Computed values

[optB88-vdW//rev-vdW-DF2] CF3C(O)2CHC(CF3)O on the (211) surface of iridium (remark: the same calculation in rev-vdW-DF2 missed its lab check): formation energy relative to H2O(g), CH4(g), HF(g) and H2(g) = 8.20 eV
[a collision-limit estimate on r2SCAN-D4//PBE0-D3(BJ)] the gas-phase reaction GaH2(SiH3) → GaH2 + SiH3 (remark: not checked against measurements): upper-limit estimate of log10(k∞ / s⁻¹) at T = 200 °C = -12.9, upper-limit estimate of log10(k∞ / s⁻¹) at T = 300 °C = -7.7, upper-limit estimate of log10(k∞ / s⁻¹) at T = 400 °C = -4.1
[PBE0-D3(BJ)] gaseous InCpCl2: dipole moment of the molecule, μ = 3.03 D, HOMO level = -7.33 eV, calculated frontier orbital energy gap = 5.19 eV, zero-point vibrational correction = 223.5 kJ mol⁻¹, S°(298 K) = 411 J/(mol K), harmonic frequency of the strongest IR band = 787 cm⁻¹
[r2SCAN+rVV10] fluorinated α-Al2O3(0001) with 10.2 F/nm², reaction Al* + 3 F* + 3 Zn(C2H5)2(g) → Al vacancy + Al(C2H5)3(g) + 3 ZnF(C2H5)(g) at a top Al atom (originally bonded to 3 F and 3 O), in a rebuilt form of the surface, 1.37 nm² cell (remark: this method missed its lab check on which materials etch; the starting site has a lower form; the surface has many rebuilt forms, and lower ones may exist): energy of the overall reaction per atom removed = 7.04 eV
[r2SCAN ΔSCF] rhombohedral perovskite LaAlO3, N at the O position, charge -1, atom: Al with 1 N at 1.90 Å and 5 O at 1.92 to 1.93 Å, 1.9 Å from the defect (remark: such values missed their lab check, which had only other elements): Al 2p binding energy shift with respect to the pristine bulk = -0.56 eV, initial-state term of ΔEB(Al 2p) (defective minus perfect crystal) = -0.45 eV, screening contribution to the Al 2p binding-energy shift with respect to the pristine crystal = -0.11 eV
[HSE06 hybrid DFT] wurtzite ZnO, interstitial Mg atom, with the pure elements as reservoirs (remark: a lower state may be missing; not checked against measurements): ΔHf (EF = E_VBM + Eg/2) = -1.62 eV, ground-state defect charge for EF − EV = Eg/2 = 2 e, E_form at the VBM (q = +2) = -4.16 eV
[RPBE//rev-vdW-DF2] Langmuir–Hinshelwood step SiCl(a) + H(a) → HCl(a) + Si(a) on the Ni-terminated (100) face of delta-phase Ni2Si (cell edges ordered b < a < c): ETS − EIS, with the reactants adsorbed separately as the initial state = 1.61 eV
[r2SCAN+rVV10//rev-vdW-DF2] reaction Si(CH3)(OCH(CH2N(CH3)2)(CH3))* → SiOCH(CH2N(CH3)2)(CH3)* + CH3* on Cu(111) (remark: the same calculation in rev-vdW-DF2 missed its lab check): forward activation barrier from the adsorbed reactant = 1.46 eV
[rev-vdW-DF2] amorphous SiO2 slab bearing 4.1 OH per square nanometer of surface, band of the antisymmetric Si-O stretch of O bonded to two Si (one mode per cell) at the reacting site before the step O-H* + O-SiCl3* → (O)2SiCl2* + HCl (earlier: SiCl4 binds at O-H and loses Cl as HCl), 1.5 nm² cell (remark: not checked against measurements; one small patch, and a learned potential made the glass): IR band intensity per simulation cell (electric field along the surface normal) = 130 km/mol
[harmonic transition-state theory on r2SCAN+rVV10//rev-vdW-DF2] reaction of adsorbed HBr with adsorbed O to form adsorbed OH and adsorbed Br on molybdenum (111) (remark: the same calculation in rev-vdW-DF2 missed its lab check on barriers): log10 of the forward rate coefficient in s⁻¹ per surface site at 200 °C, for unit coverages of the reactants = 12.5, log10 of the forward rate coefficient in s⁻¹ per surface site at 300 °C, for unit coverages of the reactants = 12.5, log10 of the forward rate coefficient in s⁻¹ per surface site at 400 °C, for unit coverages of the reactants = 12.5, log10 kb (s⁻¹ per site, unit coverages) at 300 °C = -5.2
[CCSD(T)//ωB97X-D3(BJ)] gaseous Si(OMe), name: methoxosilicon (remark: not checked against measurements): vertical ionisation energy (VIE) = 6.71 eV, AIE = 6.21 eV, vertical electron affinity = 0.30 eV, adiabatic electron affinity = 0.46 eV, VDE of the anion = 0.61 eV
[PBE0-D3(BJ)] gaseous InBr3(AsH3): In-L bond length (L bound through Br) = 2.467 Å, In-L bond length (L bound through As) = 2.810 Å, intrinsic atomic orbital (IAO) charge of the central In atom = 0.68 e, net Bader charge on the In center = 1.40 e